carbon substituting for oxygen together with added hydrogen near the amorphous HfO₂/amorphous InGa₃Zn₂O₈ interface, z = 0.1 Å into amorphous HfO₂, with z = 0 at interface 1
functional: DFT (r2SCAN)
remark: one site in one model; one charge is only metastable; the glass itself may hold the carrier; the passivant doesn't stay bonded at the defect; includes a wider rearrangement of the stack; its depth differs with its charge; the same calculation in HSE06 missed its lab check
+7/+5 CTL referenced to the VBM of amorphous InGa₃Zn₂O₈: 1.89 eV
+4/+3 CTL referenced to the VBM of amorphous InGa₃Zn₂O₈: 1.75 eV
+3/+2 CTL referenced to the VBM of amorphous InGa₃Zn₂O₈: 2.33 eV

nitrogen substituting for oxygen together with added hydrogen near the amorphous Al₂O₃/amorphous InGa₃Zn₂O₈ interface, z = 6.3 Å into amorphous InGa₃Zn₂O₈, with z = 0 at interface 1
functional: hybrid DFT (HSE06)
remark: one site in one model; the glass itself may hold the carrier; the passivant doesn't stay bonded at the defect; includes a wider rearrangement of the stack; an unsure charge correction; this method missed its lab check
+5/+4 CTL referenced to the VBM of amorphous InGa₃Zn₂O₈: 2.63 eV
+5/0 CTL referenced to the VBM of amorphous InGa₃Zn₂O₈: 2.66 eV
+4/0 CTL referenced to the VBM of amorphous InGa₃Zn₂O₈: 2.66 eV